First-principles data

monoclinic NbWMo2S8 (space group Pm), ultrathin sheet, 2 layers by PBE+D3(BJ) → energy of cleavage 0.61 J m⁻²
monoclinic ordered SnSe1.25S0.75 (space group Cm), ultrathin sheet, 1 layer by r2SCAN+D3(BJ)-ATM → energy of cleavage 0.24 J m⁻²
monoclinic BiSbTe3 (space group P2/m), ultrathin sheet, 1 layer by r2SCAN+D3(BJ) → energy of cleavage 0.32 J m⁻²
orthorhombic NbWS4 (space group Pmma), ultrathin sheet, 1 layer by r2SCAN+D3(BJ) → energy of cleavage 0.47 J m⁻²
tetragonal germanous oxide (GeO) (space group P4/nmm), ultrathin sheet, 1 layer by rev-vdW-DF2 → energy of cleavage 0.48 J m⁻²
monoclinic diantimony trisulfide (Sb2S3) (space group C2/m), ultrathin sheet, 1 layer by PET-OMAD-S+D3(BJ) (machine-learned potential) → energy of cleavage 0.54 J m⁻²
rhombohedral scandium trichloride (ScCl3) (space group R-3), ultrathin sheet, 4 layers by PBE+D3(BJ) → energy of cleavage 0.19 J m⁻²
InGaSe2 (space group Cm), sheet, 1 layer by PBE+D3(BJ) → energy of cleavage 0.30 J m⁻²
4H-gallium monoselenide, ultrathin sheet, 2 layers by PBE+D4 → energy of cleavage 0.35 J m⁻²
rhombohedral InSbSeTe2 (space group R3m), ultrathin sheet, 1 layer by r2SCAN+D3(BJ) → energy of cleavage 0.33 J m⁻²
monoclinic VSn2S6 (space group C2/m), ultrathin sheet, 2 layers by PBE+D3(BJ) → energy of cleavage 0.36 J m⁻²
monoclinic Bi3SbTe6 (space group Pm), ultrathin sheet, 2 layers by PET-MAD-S 1.6+D3(BJ) (machine-learned potential) → energy of cleavage 0.32 J m⁻²